Computed values

Pt2ZnGe2 (P-3m1), (0001) surface, 10.3 Å film
functional: r2SCAN+SOC
remark: doubtful
work function φ: 4.7 eV

rhombohedral InNi2Y (11-20) (R-3m, #166), 8.8 Å film
functional: HLE17
work function φ: 4.3 eV

tetragonal CoTi2Zn (110) (P4/mmm, #123), 4.2 Å film
functional: r2SCAN meta-GGA
work function φ: 4.3 eV

orthorhombic InSr3Zn (001) (Cmcm, #63), 11.3 Å film
functional: TM
work function φ: 2.9 eV

N3V4, (100) slab, about 8 Å thick, with Nb for the outermost V
functional: r2SCAN meta-GGA
work function φ: 3.9 eV

tetragonal CuF3Tl (100) (I4/mcm, #140), 11.9 Å film
functional: r2SCAN+rVV10+SOC
work function φ: 6.3 eV

AlCa2Si, (010) slab, about 11 Å thick (on the ordered crystal's own axes), with Zr for the outermost Ca
functional: r2SCAN meta-GGA
work function φ: 4.1 eV

rhombohedral Co3Fe4 (10-11) (R-3m, #166), 10.1 Å film
functional: BEEF-vdW
work function φ: 4.3 eV

monoclinic Au2Pd6Pt (100) (C2/m, #12), 8.3 Å film
functional: DFT-LDA
work function φ: 5.2 eV

monoclinic Mg3Ru2Y4 (110) (P2/m, #10), 6.8 Å film
functional: r2SCAN meta-GGA
work function φ: 2.9 eV

orthorhombic GaRh5Y6 (001) (Immm, #71), 7.2 Å film
functional: DFT (PBEsol)
work function φ: 3.6 eV

tetragonal Ag4CoSc5 (101) (P4/mmm, #123), 9.6 Å film
functional: BEEF-vdW
work function φ: 3.7 eV

tetragonal CaMnP2Rh (100) (I-4m2, #119), 5.9 Å film
functional: DFT (PBEsol)
remark: doubtful
work function φ: 3.9 eV

Ag2Pt3, (0001) slab, about 12 Å thick, with Ni for the outermost Pt
functional: HSE06 hybrid DFT
remark: doubtful
work function φ: 5.0 eV

hexagonal ordered Ba0.75Ca0.25 (11-20) (P-6m2, #187), 4.2 Å film
functional: HSE06 hybrid DFT
remark: doubtful: a label or description may not fit the structure that was computed
work function φ: 2.4 eV

Mo3Nb2S7Se3, Nb(Se)^{0} center (site 2 of 3) in a sheet, 30-atom cell
functional: DFT (PBEsol)
remark: doubtful
work function φ: 5.8 eV

TiNbCN (I41md), (110) surface, 6.1 Å film
functional: r2SCAN meta-GGA
work function φ: 3.6 eV

Mn2Co3Ge (P-3m1), (10-10) surface, 10.4 Å film
functional: DFT (PBEsol)
work function φ: 4.4 eV

trigonal Mo3Ta4W2 (10-10) (P-3m1, #164), 15.6 Å film
functional: r2SCAN meta-GGA
work function φ: 4.0 eV

tetragonal AuPdZr4 (110) (P4/mmm, #123), 7.0 Å film
functional: vdW-DF3-opt2
work function φ: 4.0 eV

TiTa2Nb2 (C2/m), (100) surface, 20.0 Å film
functional: HSE06 hybrid DFT
work function φ: 3.8 eV

LuPd2Si (Pnma), (100) surface, 3.6 Å film
functional: EV93
work function φ: 3.6 eV

monoclinic Al5Ti (010) (C2/m, #12), 8.5 Å film
functional: DFT (PBEsol)
work function φ: 4.0 eV

Co3Ga, (100) slab, about 7 Å thick, with In for the outermost Ga
functional: r2SCAN meta-GGA
work function φ: 4.4 eV